First-principles data

compound & case & functional & remark & segregation energy relative to the film center (negative = favorable) [eV per Al] \\
\hline
a free-standing (10-10) film of 6 cation layers cut from wurtzite (P63mc) GaN & 2×1 cell, bare, doped with 1 Al for Ga per 33 Å² cell, dopants in the outermost cation layer & LDA on r2SCAN+rVV10 geometries & the same calculation in r2SCAN+rVV10 missed its lab check & -0.096 \\
freestanding ZrO$_{2}$ membrane with (001) faces and 6 cation layers, derived from the polar oIII polymorph (Pca2_1) & c-axis polarization, (1×2) surface cell, passivated with 2 OH⁻ at the positive polar face and 2 H⁺ at the negative polar face, 1 Al on Zr sites plus 1 F on O sites in a 53 Å² cell, dopants in the top cation layer at the negative polar face & r2SCAN on r2SCAN+rVV10 geometries & the same calculation in r2SCAN+rVV10 missed its lab check; includes a rearrangement of a face with the dopants in the middle & -1.071 \\
freestanding HfO$_{2}$ membrane with (111) faces and 6 cation layers, derived from the polar oIII polymorph (Pca2_1) & P$_{s}$ ∥ c, OH⁻-covered positive face and H⁺-covered negative face (1 each), 2 Al on Hf and 1 V_O per 45 Å² cell, dopants in the surface cation layer under the H⁺ & LDA on r2SCAN+rVV10 geometries & the same calculation in r2SCAN+rVV10 missed its lab check; includes a lasting rearrangement of the host; the doped film is only metastable with the dopants in the middle & -0.701 \\